Q: What does r²SCAN+rVV10 give for H$_{2}$S adsorbed on α-cristobalite SiO$_{2}$(101) with 4.9 Cl per nm² (undissociated, 0.61 molecules/nm²)?
A: The shortest nonbonded S···Cl distance between adsorbate S and surface Cl is 3.43 Å and the largest change in S-H bond length on adsorption is 0.000 Å.

Q: What does r²SCAN+rVV10 give for SOCl2 adsorbed on Si(100)-(2×1), with one Cl on each dimer atom (coverage 0.85 per nm², intact) (remark: at best metastable, as a reacted form is lower in r2SCAN+rVV10)?
A: The shortest nonbonded S···Cl distance between adsorbate S and surface Cl is 3.53 Å, the largest change in S-Cl bond length on adsorption is 0.009 Å and the largest change in S-O bond length on adsorption is 0.001 Å.